## amorphous gallium zinc oxide (Ga:Zn = 1:2 in atomic ratio) with interstitial oxygen, at a site where it rests at charge 0 as a peroxide ion, with O bonded to Zn at 1.97 Å, Zn at 2.04 Å, Zn at 2.20 Å, and O bonded to Zn at 2.01 Å, Ga at 2.20 Å, Zn at 2.50 Å
DD-PBE0 results
remark: a learned potential made the glass; not checked against measurements, and a related check on crystals missed; a single hole may be bound too weakly; one site in one model; includes a lasting rearrangement of the glass
double acceptor level (-1/-2) below E_c: 1.66 eV
double acceptor level (-1/-2) above E_v: 2.37 eV